Calculated properties

1. MgTaCo2 in P4/mmm: PBEsol volume 13.8 Å³/atom
2. YBiV2O8 in I-4m2: r2SCAN+D3(BJ)-ATM formation energy -2.72 eV/atom
3. Ca6ZrSe8 in Fm-3m: r²SCAN mean electron effective mass 0.68 m_e
4. CdHg3S3Te in R3m: r²SCAN formation energy -0.33 eV/atom